DFT results

Compound & Symmetry & Method & Result \\
\hline
trigonal NiSnTeO$_{6}$ & P$\bar{3}$1c, trigonal & r²SCAN+U & mean spins with what they induce (Ni) 2 μB \\
NiPS & Pmn21 & HSE06 hybrid DFT & computed gap of one spin 1.38 eV \\